Calculated properties

HISS predicts that one Cl atom replacing one O atom in amorphous In-Ga-Zn oxide (In:Ga:Zn atomic ratio 3:2:1) (O site with bonds of 1.89 Å to Ga, 1.94 Å to Zn, and 2.18 and 2.49 Å to In before substitution) (remark: a learned potential made the glass; not checked against measurements; one site in one model) has a transition level ε(+/-) measured down from the CBM of -1.02 eV.